First-principles data

1. ordered ThSe0.5S2.5 (Pm, no. 6), ultrathin sheet, 2 monolayers: r2SCAN+D3(BJ) energy of cleavage 0.29 J m⁻²
2. InGa5Se4S2 (Cm, no. 8), ultrathin sheet, 2 monolayers: PET-OMat-S+D3(BJ) (machine-learned potential) energy of cleavage 0.31 J m⁻²
3. Tl2O (R-3m, no. 166), ultrathin sheet, 4 monolayers: r2SCAN+D4 energy of cleavage 0.28 J m⁻²
4. ordered Cd0.75Hg0.25Cl1.25Br0.75 (Cm, no. 8), ultrathin sheet, layer number N = 1: PBE+D3(BJ) energy of cleavage 0.19 J m⁻²
5. WSeTe (Pm, no. 6), ultrathin sheet, layer number N = 1: PBE+D3(BJ) energy of cleavage 0.59 J m⁻²
6. ordered Mg0.5Zn0.5Br2 (C2/m, no. 12), ultrathin sheet, 3 monolayers: PBE+D3(BJ) energy of cleavage 0.22 J m⁻²
7. ordered GeS0.5Se0.5 (P21/m, no. 11), ultrathin sheet, layer number N = 1: rVV10 energy of cleavage 0.52 J m⁻²
8. InS (P-6m2, no. 187), ultrathin sheet, 2 monolayers: PBE+D3(BJ) energy of cleavage 0.30 J m⁻²
9. TlGaTeS (R3m, no. 160), ultrathin sheet, layer number N = 1: PET-MAD-S 1.6 (machine-learned potential) (remark: doubtful: it includes the strain energy of another functional's geometry) energy of cleavage 0.10 J m⁻²
10. 1T'-MoTe2, ultrathin sheet, 2 monolayers: PBE+D3(BJ) energy of cleavage 0.61 J m⁻²
11. ordered Sb2S1.5Se1.5 (Pm, no. 6), ultrathin sheet, layer number N = 1: PET-MAD-S 1.6+D3(BJ) (machine-learned potential) energy of cleavage 0.47 J m⁻²
12. ordered W0.5Mo0.5S1.5Se0.5 (Cm, no. 8), ultrathin sheet, 2 monolayers: r2SCAN+D3(BJ) energy of cleavage 0.47 J m⁻²
13. ordered Sb2S0.5Se0.5Te2 (Pm, no. 6), ultrathin sheet, 2 monolayers: PBE+D3(BJ) energy of cleavage 0.49 J m⁻²
14. CdZnCl2Br2 (Cm), sheet, 1 layer: PBE+D3(BJ) energy of cleavage 0.20 J m⁻²
15. WTeS (C2/m, no. 12), ultrathin sheet, 2 monolayers: PET-MAD-S 1.6+D3(BJ) (machine-learned potential) energy of cleavage 0.40 J m⁻²
16. MgSn3O4 (I4mm, no. 107), ultrathin sheet, layer number N = 1: SevenNet-0+D3(BJ) (machine-learned potential) energy of cleavage 0.38 J m⁻²
17. Bi3SbTe6 (Pm, no. 6), ultrathin sheet, 2 monolayers: PBE+D3 energy of cleavage 0.34 J m⁻²
18. Ge2Al2Se5 (P-3m1, no. 164), ultrathin sheet, layer number N = 1: rVV10 energy of cleavage 0.34 J m⁻²
19. ZrMo2O8 (P-3m1, no. 164), ultrathin sheet, layer number N = 1: PBE+D3(BJ) energy of cleavage 0.46 J m⁻²
20. ordered W0.5Mo0.5SSe (Cm, no. 8), ultrathin sheet, 2 monolayers: r2SCAN+D3(BJ) energy of cleavage 0.45 J m⁻²
21. TaMoSe4 (Cm), sheet, 3 layers: rVV10 energy of cleavage 0.52 J m⁻²
22. Sb2Se3 (Pnma, no. 62), ultrathin sheet, 2 monolayers: PET-MAD-S 1.6+D3(BJ) (machine-learned potential) energy of cleavage 0.44 J m⁻²
23. BaSnF4 (P4/nmm, no. 129), ultrathin sheet, layer number N = 1: r2SCAN+D3(BJ) energy of cleavage 0.29 J m⁻²
24. SnGe3SSe3 (R3m), sheet, 2 layers: rev-vdW-DF2 energy of cleavage 1.24 J m⁻²